Computed values

When Sn$_{3}$SeS$_{3}$ [P2$_{1}$/m] is calculated with r2SCAN + SOC (remark: The undoped crystal's own electrons and holes change the coefficient by 10 μV/K or more up to 10¹⁹ per cm³ at 300 K, up to 10²⁰ at 600 K and up to 10²⁰ at 900 K, and the second set's often at heavier doping and lower temperature too. Those values, of which some even have their sign reversed, hang on the overlap, and on giving electrons and holes the same relaxation time. r2SCAN can close a real gap. HSE06 gives these bands a gap of 0.20 eV), the intrinsic carrier concentration at 300 K is 1e+19 cm^-3, the intrinsic carrier concentration at 600 K is 3.6e+19 cm^-3 and the intrinsic carrier concentration at 900 K is 8e+19 cm^-3.

We ran r2SCAN + SOC on LaAgOTe [P4/nmm] and found that its intrinsic carrier concentration at 900 K is 3e+15 cm^-3.

We ran HSE06 + SOC on Ag$_{2}$ZnGeSe$_{4}$ [I$\bar{4}$] and found that its intrinsic carrier concentration at 900 K is 1.2e+16 cm^-3.

We ran HSE06 + SOC on InGa$_{2}$As$_{3}$ [Cc] and found that its intrinsic carrier concentration at 600 K is 8.5e+14 cm^-3 and its intrinsic carrier concentration at 900 K is 3.4e+16 cm^-3.

When CuTaF$_{6}$ [R$\bar{3}$] is calculated with r2SCAN + SOC (remark: The undoped crystal's own electrons and holes change the coefficient by 10 μV/K or more up to 10¹⁹ per cm³ at 900 K, and the second set's often at heavier doping and lower temperature too. Those values hang on the gap, and on giving electrons and holes the same relaxation time. r2SCAN usually makes a gap too narrow. HSE06 gives these bands a gap of 2.69 eV; The holes are so heavy that they may hop rather than move in bands, which the calculation assumes), the intrinsic carrier concentration at 600 K is 4.2e+16 cm^-3 and the intrinsic carrier concentration at 900 K is 3.5e+18 cm^-3.

When rhombohedral Sb2Se3 [R-3m] is calculated with r2SCAN + SOC (remark: The undoped crystal's own electrons and holes change the coefficient by 10 μV/K or more up to 10¹⁸ per cm³ at 300 K, up to 10¹⁹ at 600 K and up to 10²⁰ at 900 K, and the second set's often at heavier doping and lower temperature too. Those values hang on the gap, and on giving electrons and holes the same relaxation time. r2SCAN usually makes a gap too narrow. HSE06 gives these bands a gap of 0.19 eV), the intrinsic carrier concentration at 300 K is 2.8e+17 cm^-3, the intrinsic carrier concentration at 600 K is 2.6e+18 cm^-3 and the intrinsic carrier concentration at 900 K is 1.1e+19 cm^-3.

When Hf3Ir5B2 [P4/mbm] is calculated with HSE06 + SOC, the intrinsic carrier concentration at 300 K is 1.1e+22 cm^-3, the intrinsic carrier concentration at 600 K is 1.1e+22 cm^-3 and the intrinsic carrier concentration at 900 K is 1.1e+22 cm^-3.

When InF (indium(I) fluoride) [P4/nmm] is calculated with r2SCAN + SOC (remark: The undoped crystal's own electrons and holes change the coefficient by 10 μV/K or more up to 10²¹ per cm³ at 300 K, up to 10²¹ at 600 K and up to 10²¹ at 900 K, and the second set's often at heavier doping and lower temperature too. Those values, of which some even have their sign reversed, hang on the overlap, and on giving electrons and holes the same relaxation time. r2SCAN can close a real gap. HSE06 gives these bands no gap), the intrinsic carrier concentration at 300 K is 6.1e+20 cm^-3, the intrinsic carrier concentration at 600 K is 6.2e+20 cm^-3 and the intrinsic carrier concentration at 900 K is 6.4e+20 cm^-3.

We ran r2SCAN + SOC on MgCd$_{2}$O$_{3}$ [Cc] (remark: The undoped crystal's own electrons and holes change the coefficient by 10 μV/K or more up to 10¹⁸ per cm³ at 900 K, and the second set's often at heavier doping and lower temperature too. Those values hang on the gap, and on giving electrons and holes the same relaxation time. r2SCAN usually makes a gap too narrow. HSE06 gives these bands a gap of 2.01 eV) and found that its intrinsic carrier concentration at 600 K is 2.9e+15 cm^-3 and its intrinsic carrier concentration at 900 K is 1.8e+17 cm^-3.

We ran HSE06 + SOC on FePSe [P21/c] and found that its intrinsic carrier concentration at 600 K is 3.1e+16 cm^-3 and its intrinsic carrier concentration at 900 K is 1.4e+18 cm^-3.

When SrAg$_{2}$GeSeS$_{3}$ [P1] is calculated with HSE06 + SOC, the intrinsic carrier concentration at 600 K is 8.4e+13 cm^-3 and the intrinsic carrier concentration at 900 K is 9.7e+15 cm^-3.

When Hg$_{2}$ZnO$_{3}$ [Cmc2$_{1}$] is calculated with HSE06 + SOC, the intrinsic carrier concentration at 300 K is 1.5e+18 cm^-3, the intrinsic carrier concentration at 600 K is 8.1e+18 cm^-3 and the intrinsic carrier concentration at 900 K is 1.9e+19 cm^-3.

When TaS$_{4}$ [C2/c] is calculated with HSE06 + SOC, the intrinsic carrier concentration at 900 K is 8.6e+16 cm^-3.

We ran r2SCAN + SOC on rock-salt dysprosium monophosphide (remark: The undoped crystal's own electrons and holes change the coefficient by 10 μV/K or more up to 10²⁰ per cm³ at 300 K, up to 10²¹ at 600 K and up to 10²¹ at 900 K, and the second set's often at heavier doping and lower temperature too. Those values, of which some even have their sign reversed, hang on the overlap, and on giving electrons and holes the same relaxation time. r2SCAN can close a real gap. In the DFT code and without spin-orbit coupling, HSE06 gives these bands no gap) and found that its intrinsic carrier concentration at 300 K is 3.1e+20 cm^-3, its intrinsic carrier concentration at 600 K is 3.3e+20 cm^-3 and its intrinsic carrier concentration at 900 K is 3.6e+20 cm^-3.

We ran r2SCAN + SOC on AgSbS [Pnma] (remark: The undoped crystal's own electrons and holes change the coefficient by 10 μV/K or more up to 10¹⁸ per cm³ at 300 K, up to 10¹⁹ at 600 K and up to 10²⁰ at 900 K, and the second set's often at heavier doping and lower temperature too. Those values, of which some even have their sign reversed, hang on the gap, and on giving electrons and holes the same relaxation time. r2SCAN usually makes a gap too narrow. HSE06 gives these bands a gap of 0.70 eV) and found that its intrinsic carrier concentration at 300 K is 1.1e+17 cm^-3, its intrinsic carrier concentration at 600 K is 4.2e+18 cm^-3 and its intrinsic carrier concentration at 900 K is 2e+19 cm^-3.

We ran HSE06 + SOC on InGeTe3 [P-31m] and found that its intrinsic carrier concentration at 600 K is 1.7e+16 cm^-3 and its intrinsic carrier concentration at 900 K is 5.8e+17 cm^-3.